clean NiSi(010) (Pnma setting, b the shortest axis), Ga atom (in Cl2Ga; bonded to 2 Cl, and to 2 Si of the surface) of reacted GaCl3 (split into Cl2Ga (on Ni and Si) and Cl (on Si)), coverage 0.89 per nm² / RPBE ΔSCF on r2SCAN+rVV10 geometries (remark: its lab check passed, but had no case like this; the thin slab distorts; the surface is metastable, as it has a lower form; its calibration, in a metal, may not carry over; other products may be lower) / core-level Ga 2p3/2 binding energy (from the Fermi level, calibrated to one measured line): 1116.41 eV
wz-Al₀.₆₇Sc₀.₃₃N with a cation-site Y concentration of 16.7%, (0001) film at -3% biaxial strain, one quasi-random Al24Sc16Y8N48 cell / r2SCAN meta-GGA (remark: not checked against measurements) / static permittivity perpendicular to c (at fixed strain): 10.51 / static permittivity along c (at fixed strain): 13.35
amorphous multicomponent oxide with In, Ga and Zn cations in a mole ratio of 5:1:6, Zn atom (bonded to 4 O; 3.90 Å from the defect) at an O vacancy (charge 0; the missing O was bonded to 1 In and 3 Zn; nearest metals In at 1.5 Å, Zn at 1.8 Å, Zn at 1.9 Å, Zn at 2.6 Å and Zn at 3.0 Å) / HSE06 on r2SCAN geometries (remark: such values missed their lab check; a learned potential made the glass) / quadrupole coupling C_Q of ⁶⁷Zn: 26.9 MHz
borophosphosilicate glass (Si₂₈B₆P₄O₇₅, B:P:Si = 3:2:14), reaction P-O + H2 → P-H + H-O of one molecule with one P-O bond, at one 1.58 Å bond picked for a low transition state, with the attacked P bonded to 4 O, and the leaving O to 1 P and 1 Si at an angle of 122° to the bond / transition-state theory on r2SCAN+rVV10 (remark: not checked against measurements; the glass is a bond-switching model; may be several orders of magnitude too high; the highest of 3 saddles; the H passes by way of another atom; a higher saddle may lie on the way; no tunnelling or back reaction) / log10 of the rate constant in s⁻¹ (once the molecule is beside the bond, 25 °C): -7.5 / log10 of the rate per bond in s⁻¹ (in equilibrium with the gas at 1 bar, 25 °C): -11.9
[Hg(SO₄)(H₂O)₅](aq), octahedral, singlet, ligand bound by 1 sulfuryl O; ligand, in any protonation state: sulfate / B3LYP-D4/C-PCM with no outer waters / O-H bond length of the most positive H: 0.972 Å / zero-point energy: 361.0 kJ/mol / coordination number of Hg: 6
amorphous InGaZnO₄ cooled from the melt at 270 K/ps, O atom (bonded to 2 In, 1 Ga and 2 Zn; to 2 In, 1 Ga and 1 Zn without the defect; 3.22 Å from the defect) at interstitial H (charge -1; as H on metal; nearest metals Zn at 1.6 Å, Zn at 1.8 Å, In at 2.7 Å, Zn at 3.2 Å and Zn at 3.6 Å) / r2SCAN meta-GGA (remark: not checked against measurements; a learned potential made the glass; the structure isn't a minimum in HSE06; usually not the lowest form at this charge; without the cell's charged background, about 0.2 eV higher per unit of positive charge; with the core hole its sign may differ) / initial-state O 1s binding-energy shift (relative to its element's mean in the defect-free film): 0.45 eV / initial-state O 1s binding-energy shift (relative to the same atom without the defect): -0.03 eV
Mo(CO)₆ on the clean rutile TiO₂(110) surface, coverage 0.87 per nm², intact / r2SCAN+rVV10 (remark: not checked against measurements; depends on the slab's thickness) / adsorption energy (negative if bound): -0.89 eV
quartz (silica) (P3₂21, No. 154), C_O, net spin 1 μB at charge +1 and 2 μB at charge 0, in a metastable form at charge 0 / HISS (remark: one charge is never the lowest (negative U); from an extrapolated curve; such values missed their lab check) / relaxation energy (charge 0, from the geometry of charge +1): 3.28 eV